{"formula": "Cd1 Mg5 S3 Se3", "sg": "Pmm2", "xc": "HSE06 hybrid DFT", "enthalpy of formation [eV/atom]": -1.33}
{"formula": "Cs1 F6 Hf1 K1", "sg": "P312", "xc": "r2SCAN meta-GGA", "lowest zone-centre optic mode frequency (negative when imaginary) [cm-1]": 12.55, "ε_∞ (isotropic average)": 1.855, "n_∞ (orientational average)": 1.362, "double refraction (n_e − n_o)": -0.019}
{"formula": "L12 TiIr3", "sg": "Pm-3m", "case": "+2% biaxial strain in the (111) plane, other dimensions held", "xc": "optB88-vdW", "density of states within about 0.2 eV of the Fermi energy [states/eV per atom]": 0.741, "Fermi-surface average of v_F [10⁵ m/s]": 4.559}
{"formula": "Ba1 C2 Ru2", "sg": "I4/mmm", "case": "cell parameters taken from BaFe₂C₂", "xc": "MS1", "density of states within about 0.2 eV of the Fermi energy [states/eV per atom]": 0.670}
{"formula": "chromium monogermanide", "sg": "P2₁3", "xc": "HISS", "density of states within about 0.2 eV of the Fermi energy [states/eV per atom]": 0.388, "DOS spin polarization near E_F [%]": -5.17, "maximum spin magnetic moment on a single atom [μ_B]": 3.899}
{"formula": "Cd3 Hg3 Se5 Te1", "sg": "P3m1", "xc": "revTPSS", "remark": "doubtful: it includes the strain energy of another functional's geometry", "enthalpy of formation [eV/atom]": -0.32}
{"formula": "As3 Au4 P1 Sr4", "sg": "Imm2", "case": "-1.5% isotropic strain within the (001) plane", "xc": "HSE06 hybrid DFT", "first-shell As bond distance (max.) [angstrom]": 2.510, "strain perpendicular to the (001) plane [%]": 0.888}
{"formula": "Al2 Be1 Se1 Te3", "sg": "P1", "case": "+3% strain applied along the [100] axis", "xc": "HISS", "calculated direct gap E_g,dir [eV]": 2.707}